r²SCAN gives Na$_{5}$CaH$_{7}$ in Cmcm an electron density-of-states effective mass of 1.0 m_e, an effective density of states in the conduction band at 300 K of 2.5e+19 cm⁻³, a CB1–CB2 separation of 0.00 eV, an effective hole mass of 3.2 m_e, a DOS effective mass m*$_{DOS}$ (holes) of 8.2 m_e and a N$_{v}$ at 300 K of 5.9e+20 cm⁻³.

r2SCAN+rVV10 predicts that Rb$_{3}$Ac$_{3}$PaSe$_{8}$ in R-3m has an electron density-of-states effective mass of 5.6 m_e, an effective density of states in the conduction band at 300 K of 3.4e+20 cm⁻³, an energy of the next same-spin conduction band above the lowest conduction band of 0.00 eV, an energy of the opposite-spin conduction band minimum above the CBM of 0.08 eV, a DOS effective mass m*$_{DOS}$ (holes) of 13 m_e and a N$_{v}$ at 300 K of 1.1e+21 cm⁻³.

r2SCAN+U+rVV10 predicts that K3MnCl5 in I4/mcm has an electron density-of-states effective mass of 16 m_e, an effective density of states in the conduction band at 300 K of 1.6e+21 cm⁻³, an energy of the next same-spin conduction band above the lowest conduction band of 0.02 eV, an effective hole mass of 17 m_e, a DOS effective mass m*$_{DOS}$ (holes) of 12 m_e and a N$_{v}$ at 300 K of 1.1e+21 cm⁻³.

r²SCAN predicts that ordered AgIn$_{0.5}$Ga$_{0.5}$S$_{2}$ in I-4 has an electron density-of-states effective mass of 0.16 m_e, an effective density of states in the conduction band at 300 K of 1.7e+18 cm⁻³, a CB1–CB2 separation of 1.94 eV, an effective hole mass of 1.0 m_e, a DOS effective mass m*$_{DOS}$ (holes) of 1.3 m_e and a N$_{v}$ at 300 K of 3.7e+19 cm⁻³.

r2SCAN+rVV10 gives RbCaBr$_{3}$ in Pnma an electron density-of-states effective mass of 0.35 m_e, an effective density of states in the conduction band at 300 K of 5.2e+18 cm⁻³, a CB1–CB2 separation of 0.23 eV, an effective hole mass of 5.6 m_e, a DOS effective mass m*$_{DOS}$ (holes) of 12 m_e and a N$_{v}$ at 300 K of 9.9e+20 cm⁻³.

r²SCAN predicts that ZnAl$_{2}$S$_{4}$ in P-42m has an electron density-of-states effective mass of 1.1 m_e, an effective density of states in the conduction band at 300 K of 2.8e+19 cm⁻³, a CB1–CB2 separation of 0.00 eV, an effective hole mass of 1.2 m_e, a DOS effective mass m*$_{DOS}$ (holes) of 7.4 m_e and a N$_{v}$ at 300 K of 5e+20 cm⁻³.

r2SCAN+rVV10 gives PuCl$_{2}$F$_{2}$ in Cmmm an electron density-of-states effective mass of 18 m_e, an effective density of states in the conduction band at 300 K of 1.9e+21 cm⁻³, an energy of the next same-spin conduction band above the lowest conduction band of 0.00 eV, an energy of the opposite-spin conduction band minimum above the CBM of 1.16 eV, an effective hole mass of 14 m_e and a DOS effective mass m*$_{DOS}$ (holes) of 8.2 m_e.

r2SCAN+rVV10 predicts that FrSn$_{2}$Cl$_{5}$ in I4/mcm has an electron density-of-states effective mass of 1.5 m_e, an effective density of states in the conduction band at 300 K of 4.5e+19 cm⁻³, a CB1–CB2 separation of 0.29 eV, an effective hole mass of 3.3 m_e, a DOS effective mass m*$_{DOS}$ (holes) of 6.8 m_e and a N$_{v}$ at 300 K of 4.5e+20 cm⁻³.